DFT results

## Mg2ZnCdHf2O8 in Imm2
r2SCAN results
atomic volume: 12.2 A^3/atom

## BaMgAsF in P4/nmm, tetragonal
HSE06 results
calculated minimum direct band gap: 2.227 eV

## LaYSe3 in Pnma, orthorhombic
r2SCAN results
reciprocal of the direction-averaged inverse hole effective mass: 0.456 m0

## CoNiCuAl3 in Amm2, orthorhombic
PBEsol results
DOS within ~0.2 eV of E_F: 0.482 states/eV per atom
Hill shear modulus: 64.45 GPa
VRH Young's modulus: 168.9 GPa
direction-averaged Drude plasma frequency: 5.099 eV
orientationally averaged ρλ figure of merit: 10.45 10⁻¹⁶ Ω m²
ν_VRH: 0.310